[r2SCAN meta-GGA] luzonite Ga3AlAs4 (P-43m), Te on As's site, an ordered alloy: Bader charge of the Te atom (defect charge +1) = -0.79 e